Simulation summary

## clean TiN(100) versus NH2/NH-terminated amorphous Si3N4 (4.3 and 4.3 nm⁻², respectively), initial uptake of RuO4 after the inhibitor trimethoxy(propyl)silane (100 Pa; a full layer wherever it stays), precursor at 10 Pa
transition-state theory on optB88-vdW//r2SCAN+rVV10 (no better than guessing on published processes) results
remark: r2SCAN+rVV10 missed its lab check on sticking probabilities; first steps on ideal surfaces, not a film's selectivity; one patch of a glass that a learned potential made; the limits are for a further step that takes 1 s or no time; the slab has a lower form; this approach missed its lab check on selectivity
lower-bound estimate of the decadic logarithm of the uptake-rate ratio of TiN(100) to Si3N4 at 350 °C: 6.7
upper bound on log10(r_TiN(100)/r_Si3N4) at 350 °C: 8.4